Simulation summary

Th2OsPt3Si4 (P-4m2)
functional: DFT (r2SCAN)
ε2^inter(3 eV): 16
ε2^inter(5 eV): 11

PbZrO3 (I4/mcm)
functional: r2SCAN shifted to the HSE06 gap
absorption threshold for vertical transitions at α = 1 μm⁻¹: 3.33 eV
computed offset of the absorption onset above the band gap: 0.21 eV
absorption threshold for vertical transitions at α = 10 μm⁻¹: 4.46 eV
optical absorption coefficient for vertical transitions at a wavelength of 589 nm: 0.00 per μm
ideal PCE at 0.5 μm absorber thickness (direct transitions only): 1.9 %

Sr3La3ScTe8 (R-3m)
functional: r2SCAN+rVV10
hyperbolic spectral bandwidth Δ(ħω): 0.00 eV
interband ε2 averaged over 800–2500 nm: 1.3

Y2ScRu3 (Cmmm)
functional: DFT (r2SCAN)
ε2^inter(0.5 eV): 35
ε2^inter(0.75 eV): 13
ε2^inter(1 eV): 6.3
ε2^inter(1.25 eV): 7.3
ε2^inter(1.5 eV): 8.0
ε2^inter(2 eV): 11